DFT results

With DFT-r2SCAN, we obtain for the (100) surface of NbMo₆N₄ (No. 12) a work function of 3.67 eV.
With DFT-r2SCAN, we obtain for Pd₅TlAs (No. 123) a lowest principal value of ρe-ph at 300 K from the r2SCAN functional of 11.63 uOhm cm, a resistivity ratio of the least conductive to the most conductive direction at the r2SCAN level of 1.43, a r2SCAN electron-phonon resistivity at 77 K in the Ziman approximation of 2.76 uOhm cm, a phonon-limited (1/ρ)(dρ/dT) at T = 300 K from r2SCAN of 0.350 % per K, a τ_Drude (300 K, r2SCAN) of 33.3 fs and a Drude plasma frequency calculated with r2SCAN of 3.17 eV.